low-density a-InGaZnO4 model with ρ = 5.53 g·cm⁻³, O atom (bonded to 1 In, 2 Ga and 1 Zn; 3.93 Å from the defect) at an O vacancy holding one H (charge -1; as H on metal; the missing O was bonded to 1 In and 2 Ga; nearest metals Ga at 1.6 Å, In at 2.3 Å, Ga at 2.6 Å, Zn at 3.5 Å and Ga at 3.5 Å) / LAK on r²SCAN geometries (remark: such values missed their lab check; a learned potential made the glass; metals trap two of the electrons, and in HSE06 such forms are almost never as stable as charge +1; includes a lasting rearrangement of the glass) / electric quadrupole coupling constant C_Q of the O-17 nucleus 3.68 MHz